Al4PAs2Sb (100) (I-42m) (8.6 Å film) was studied in PBEsol+D3(BJ) (remark: doubtful: it includes the strain energy of another functional's geometry), where its surface energy equals 1.31 J/m^2.